DFT results

| crystal | space group | case | method | remark | result |
|---|---|---|---|---|---|
| Sn₃Si | P-4m2, tetragonal | - | PET-MAD-S 1.6 (machine-learned potential) | - | energy of mixing from Si and Sn in the Fd-3m structure 117.3 meV/atom |
| CrAuTe4 | P2/m | - | r2SCAN | not the ground state | density of states within about 0.2 eV of the Fermi level 0.139 states/eV per atom; spin polarisation near the Fermi level 5.37 %; largest spin moment on one atom 3.241 μB |
| TeS2 | R-3m | -3% biaxial strain in the (0001) plane, other dimensions held | rVV10 | - | calculated band gap 0.33 eV |
| Zr₈LiPdAg₂ | I4/mmm, tetragonal | - | r2SCAN | - | volume 20.8 Å³/atom |
| Fe7Pt | Im-3m | - | SevenNet-0 (machine-learned potential) | - | longitudinal speed of sound in a polycrystal 4.845 km/s; transverse speed of sound in a polycrystal 2.272 km/s; elastic Debye temperature 328.1 K |
| Ni₂CuAl | Fmmm, orthorhombic | - | LAK | - | density of states within about 0.4 eV of the Fermi level 0.377 states/eV per atom |
| Ti₃Ag₄ | I4/mmm, tetragonal | - | r²SCAN+rVV10 | - | net magnetic moment 0.11 μB/atom |
| MnRuRhGe | F-43m | - | r2SCAN | - | density of states within about 0.2 eV of the Fermi level 0.554 states/eV per atom; mean Fermi velocity 2.807 10⁵ m/s; spin polarisation near the Fermi level 88.25 %; largest spin moment on one atom 3.585 μB |
| Mg₄Se₃O | P-43m, cubic | - | HSE06 | - | lowest optical phonon at the zone centre (negative if imaginary) 86.76 cm⁻¹ |
| L12 Pt₃Pd | - | in the unit cell of Pt₃Ag | PBEsol | - | phonon-limited resistivity at 300 K 10.1 μΩ cm |
| MgZn₂CdS₂Se₂ | Pm, monoclinic | - | GW (G₀W₀@HSE06) | - | calculated band gap 3.10 eV |
| LaAu₂ZnAl | I-4m2, tetragonal | - | PET-OMat-S (machine-learned potential) | - | bulk modulus 86 GPa |